Simulation summary

r²SCAN predicts that a neutral Co-on-Ti antisite in Ti2RhCo5 (I4/mmm) (32-atom cell, from the pure elements) (remark: doubtful: the cells may be in different spin or electronic states, so their differences needn't come from the stated change) has an E_f of -2.15 eV.

GGA-PBEsol gives hexagonal In5 Sr1(101̄0) (P6/mmm) (film 4.5 angstroms in thickness) (remark: doubtful) an electronic DOS in a window of about ±0.2 eV centered on the Fermi energy of 0.524 states/eV per atom.

r²SCAN gives the neutral point defect v_{Ti} in trigonal C3 Ta1 Ti1 V1 (P3m1) (pure-element reservoirs, 24-atom supercell) an E_f of 6.81 eV.

MS-PBEl gives Cu3SbSe4 (I-42m) an electronic DOS in a window of about ±0.4 eV centered on the Fermi energy of 0.338 states/eV per atom.

HSE06+D3 gives a two-dimensional (2D) nanosheet of trigonal Ga1 In1 Te2 (P3̄m1) (1L) a cleavage energy E_cl of 0.17 J/m2.

HSE gives hexagonal Al1 C2 Si1 Ti4(112̄0) (P6̄m2) (film 4.5 angstroms in thickness) (remark: doubtful: it includes the strain energy of another functional's geometry) a surface energy σ of 2.64 J/m2.

HSE predicts that the (010) surface of AgGaO2 (Pna21) (3.5 Å film) has an EA of 4.28 eV.

GGA-PBEsol gives trigonal Ni1 Pd1(112̄0) (P3m1) (film 5.3 angstroms in thickness) a work function φ of 4.90 eV.